DFT results

r²SCAN gives an α-In2Se3-type monolayer of Ga2Se2Te (Se-Ga-Te-Ga-Se from the bottom) (in a form with both metals fourfold, on the polar form's lattice) (remark: not checked against measurements; rough, as the gap is nearly or fully closed; the gap closes away from the polar form, so it's sensitive to the k-mesh; the polar form is unstable) a ΔE relative to the polar phase of -101.17 meV per 5-atom cell.
HSE06 on r2SCAN+rVV10 geometries gives 1L GaInTe3 (α-In2Se3 prototype, bottom→top Te-Ga-Te-In-Te) (polarization-flipped form with the fourfold metal on top, at the lattice of the polar form with the fourfold metal at the bottom) (remark: not checked against measurements; the reversed form is unstable) a ΔE relative to the polar phase of 342.70 meV per 5-atom cell and a V(top vacuum) − V(bottom vacuum) of 0.838 V.